Calculated properties

compound; case; functional; remark; Δ(E_CBM − EF) at the top interface relative to the stoichiometric termination [eV]
Ir(111)/Pca2_1-Hf0.5Zr0.5O2(111)/Ir(111) junction in short circuit; 6 cation planes thick, ordered alloy, fcc Ir strained to fit the film, abrupt single-domain model, polarization counted from cubic fluorite, with 1/2 F added for each outermost cation at its top interface, polarized away from the top interface; r2SCAN+rVV10; not checked against measurements; 0.21
shorted metal-ferroelectric-metal structure of Pca2_1 ZrO2(001) with Mo(110) as top and bottom electrodes; 8 cation planes thick, bcc Mo strained to fit the film, abrupt single-domain model, polarization counted from cubic fluorite, with 1/2 O removed for each outermost cation at its top interface, polarized toward the top interface; RPBE on r2SCAN+rVV10 geometries; not checked against measurements; -0.32
a shorted capacitor of polar (Pca21) HfO2 (001) between W(110) electrodes; 8 cation planes thick, bcc W strained to fit the film, abrupt single-domain model, polarization counted from cubic fluorite, with 1 O removed for each outermost cation at its top interface, polarized away from the top interface; r2SCAN+rVV10; not checked against measurements; -0.16
Pt(111)/Pca2_1-Hf0.5Zr0.5O2(111)/Pt(111) junction in short circuit; 6 cation planes thick, ordered alloy, fcc Pt strained to fit the film, abrupt single-domain model, polarization counted from cubic fluorite, with 1/2 H added for each outermost cation at its top interface, polarized toward the top interface; TASK on r2SCAN+rVV10 geometries; "not checked against measurements; an electrode reconstructed; an electrode reconstructed in the reference capacitor"; -0.30